DFT results

compound  space group  system  theory  result
orthorhombic Ge1 O4 Ti1(010) slab  Cmmm, no. 65  6.5 Å thick  GGA-PBE  mean nearest-neighbor separation 1.858 angstrom; separation of the film's two opposite outermost atomic planes 6.023 angstrom; shortest interatomic distance 1.805 angstrom
rhombohedral ordered MnS₀.₂₅Se₁.₇₅  R3, no. 146  neutral Mn vacancy (next to 6 Se), 24-site supercell, all Δμ = 0 relative to the elemental phases  GGA-PBE  formation enthalpy 1.0 eV